Be3Hg2ZnSe6 in P3m1; HSE06 hybrid DFT; calculated Eg 0.90 eV
monoclinic As1 Ga2 Sb1 in Cm, uniaxial strain ε = -1.5% along [100]; r2SCAN meta-GGA; strain energy 2.129 meV/atom; uniaxial stress (tension positive) -1.778 GPa
hexagonal Al1 C2 Ti5 in P-6m2; r2SCAN meta-GGA (remark: doubtful); 300 K lattice-scattering resistivity in the basal plane 20.54 μΩ-cm; c-axis ρe-ph at room temperature 200.6 μΩ-cm; λ 1.929; electronic mean free path ℓ at room temperature 8.254 nm
tetragonal Ag1 Li1 Mo1 O4 in I-4; DD-r2SCANH; calculated Eg 5.89 eV
tetragonal Fe1 Ni2 Y3 in P4/mmm; HSE06 hybrid DFT (remark: without LO-TO splitting); highest phonon wavenumber at q = 0 (without LO–TO splitting) 207 cm-1
orthorhombic Mn5 Si1 in Cmmm; vdW-DF-cx; density of states N(E) averaged over approximately EF ± 0.2 eV 1.223 states/eV per atom; spin polarisation in the vicinity of the Fermi level 41.94 %; highest spin magnetic moment among all atomic sites 2.185 Bohr magnetons
monoclinic As3 Ga1 In3 Sb1 in Cm; HSE06 hybrid DFT; atomic volume 28.6 Å^3/atom
triclinic Cu2 Ge1 S1 Se2 Te1 Zn1 in P1; r2SCAN meta-GGA (remark: doubtful: the gap is so narrow that the bands may be crossed or inverted); calculated Eg 0.13 eV